Calculated properties

According to r2SCAN+rVV10 shifted to the HSE06 gap, orthorhombic Ba1 Cl4 H2 (Fddd, orthorhombic) has an optical absorption edge at 1 μm⁻¹ (direct transitions only) of 6.99 eV, a calculated absorption onset relative to the band gap of 0.06 eV, an optical absorption edge at 10 μm⁻¹ (direct transitions only) of 7.21 eV, a direct-transition absorption coefficient α(589 nm) of 0.00 per μm and an ideal solar cell efficiency for a 0.5 μm thick absorber with direct absorption only of 0.0 %. According to r2SCAN shifted to the HSE06 gap, CsTl3(SeO3)2 (P-3) has an optical absorption edge at 1 μm⁻¹ (direct transitions only) of 4.11 eV, a calculated absorption onset relative to the band gap of 0.25 eV, an optical absorption edge at 10 μm⁻¹ (direct transitions only) of 4.40 eV, a direct-transition absorption coefficient α(589 nm) of 0.00 per μm and an ideal solar cell efficiency for a 0.5 μm thick absorber with direct absorption only of 0.0 %. According to r2SCAN+rVV10 shifted to the HSE06 gap, triclinic C8H8BrNO (P-1, triclinic) has an optical absorption edge at 1 μm⁻¹ (direct transitions only) of 4.16 eV, a calculated absorption onset relative to the band gap of 0.02 eV, an optical absorption edge at 10 μm⁻¹ (direct transitions only) of 4.16 eV, a direct-transition absorption coefficient α(589 nm) of 0.00 per μm and an ideal solar cell efficiency for a 0.5 μm thick absorber with direct absorption only of 0.0 %. According to r2SCAN+rVV10 shifted to the HSE06 gap, PbCl2-type barium chlorobromide has an optical absorption edge at 1 μm⁻¹ (direct transitions only) of 6.43 eV, a calculated absorption onset relative to the band gap of 0.47 eV, an optical absorption edge at 10 μm⁻¹ (direct transitions only) of 6.61 eV, a direct-transition absorption coefficient α(589 nm) of 0.00 per μm and an ideal solar cell efficiency for a 0.5 μm thick absorber with direct absorption only of 0.0 %. At the r2SCAN+U shifted to the HSE06 gap level, monoclinic Ba1 Be2 Co1 F8 (C2/m, monoclinic) shows an optical absorption edge at 1 μm⁻¹ (direct transitions only) of 7.50 eV, a calculated absorption onset relative to the band gap of 2.29 eV, an optical absorption edge at 10 μm⁻¹ (direct transitions only) of 9.29 eV, a direct-transition absorption coefficient α(589 nm) of 0.00 per μm and an ideal solar cell efficiency for a 0.5 μm thick absorber with direct absorption only of 0.0 %. At the r2SCAN shifted to the HSE06 gap with spin–orbit coupling level, hexagonal lithium iodide (LiI) (P63/mmc, hexagonal) shows an optical absorption edge at 1 μm⁻¹ (direct transitions only) of 5.09 eV, a calculated absorption onset relative to the band gap of 0.05 eV, an optical absorption edge at 10 μm⁻¹ (direct transitions only) of 5.57 eV, a direct-transition absorption coefficient α(589 nm) of 0.00 per μm and an ideal solar cell efficiency for a 0.5 μm thick absorber with direct absorption only of 0.0 %. According to r2SCAN+U shifted to the HSE06 gap, monoclinic Cs1 F3 Fe1 (C2/c, monoclinic) has an optical absorption edge at 1 μm⁻¹ (direct transitions only) of 6.03 eV, a calculated absorption onset relative to the band gap of 1.99 eV, an optical absorption edge at 10 μm⁻¹ (direct transitions only) of 7.34 eV, a direct-transition absorption coefficient α(589 nm) of 0.00 per μm and an ideal solar cell efficiency for a 0.5 μm thick absorber with direct absorption only of 0.0 %. According to r2SCAN+rVV10 shifted to the HSE06 gap, NaCeSeS (R3m) has an optical absorption edge at 1 μm⁻¹ (direct transitions only) of 2.94 eV, a calculated absorption onset relative to the band gap of 0.01 eV, an optical absorption edge at 10 μm⁻¹ (direct transitions only) of 5.13 eV, a direct-transition absorption coefficient α(589 nm) of 0.00 per μm and an ideal solar cell efficiency for a 0.5 μm thick absorber with direct absorption only of 4.7 %. At the r2SCAN+rVV10 shifted to the HSE06 gap level, triclinic C15H10Cl2N4O2 (P-1, triclinic) shows an optical absorption edge at 1 μm⁻¹ (direct transitions only) of 3.60 eV, a calculated absorption onset relative to the band gap of 0.00 eV, an optical absorption edge at 10 μm⁻¹ (direct transitions only) of 4.24 eV, a direct-transition absorption coefficient α(589 nm) of 0.00 per μm and an ideal solar cell efficiency for a 0.5 μm thick absorber with direct absorption only of 0.9 %. At the r2SCAN shifted to the HSE06 gap level, rhombohedral F10 Pb4 Sn1 (R-3m, rhombohedral) shows an optical absorption edge at 1 μm⁻¹ (direct transitions only) of 4.67 eV, a calculated absorption onset relative to the band gap of 0.15 eV, an optical absorption edge at 10 μm⁻¹ (direct transitions only) of 5.19 eV, a direct-transition absorption coefficient α(589 nm) of 0.00 per μm and an ideal solar cell efficiency for a 0.5 μm thick absorber with direct absorption only of 0.0 %. According to r2SCAN shifted to the HSE06 gap, trigonal F6 Hf1 Tl2 (P-3m1, trigonal) has an optical absorption edge at 1 μm⁻¹ (direct transitions only) of 6.25 eV, a calculated absorption onset relative to the band gap of 0.21 eV, an optical absorption edge at 10 μm⁻¹ (direct transitions only) of 6.42 eV, a direct-transition absorption coefficient α(589 nm) of 0.00 per μm and an ideal solar cell efficiency for a 0.5 μm thick absorber with direct absorption only of 0.0 %. According to r2SCAN+U shifted to the HSE06 gap, trigonal Ag2 Fe1 K1 O8 V2 (P-3, trigonal) has an optical absorption edge at 1 μm⁻¹ (direct transitions only) of 3.29 eV, a calculated absorption onset relative to the band gap of 0.13 eV, an optical absorption edge at 10 μm⁻¹ (direct transitions only) of 3.41 eV, a direct-transition absorption coefficient α(589 nm) of 0.00 per μm and an ideal solar cell efficiency for a 0.5 μm thick absorber with direct absorption only of 2.3 %. At the r2SCAN+U+rVV10 shifted to the HSE06 gap level, hexagonal Br3 H4 N1 V1 (P63, hexagonal) shows an optical absorption edge at 1 μm⁻¹ (direct transitions only) of 4.22 eV, a calculated absorption onset relative to the band gap of 0.10 eV, an optical absorption edge at 10 μm⁻¹ (direct transitions only) of 5.12 eV, a direct-transition absorption coefficient α(589 nm) of 0.00 per μm and an ideal solar cell efficiency for a 0.5 μm thick absorber with direct absorption only of 0.0 %. According to r2SCAN+U shifted to the HSE06 gap, CaFe2(P2O7)2 (P-1) has an optical absorption edge at 1 μm⁻¹ (direct transitions only) of 4.09 eV, a calculated absorption onset relative to the band gap of 0.29 eV, an optical absorption edge at 10 μm⁻¹ (direct transitions only) of 4.16 eV, a direct-transition absorption coefficient α(589 nm) of 0.00 per μm and an ideal solar cell efficiency for a 0.5 μm thick absorber with direct absorption only of 0.0 %. At the r2SCAN+rVV10 shifted to the HSE06 gap level, CsHgSbCl6 (P312) shows an optical absorption edge at 1 μm⁻¹ (direct transitions only) of 3.71 eV, a calculated absorption onset relative to the band gap of 0.23 eV, an optical absorption edge at 10 μm⁻¹ (direct transitions only) of 4.58 eV, a direct-transition absorption coefficient α(589 nm) of 0.00 per μm and an ideal solar cell efficiency for a 0.5 μm thick absorber with direct absorption only of 0.3 %. According to r2SCAN+rVV10 shifted to the HSE06 gap, USe2O7 (P-1) has an optical absorption edge at 1 μm⁻¹ (direct transitions only) of 4.33 eV, a calculated absorption onset relative to the band gap of 0.09 eV, an optical absorption edge at 10 μm⁻¹ (direct transitions only) of 4.55 eV, a direct-transition absorption coefficient α(589 nm) of 0.00 per μm and an ideal solar cell efficiency for a 0.5 μm thick absorber with direct absorption only of 0.0 %.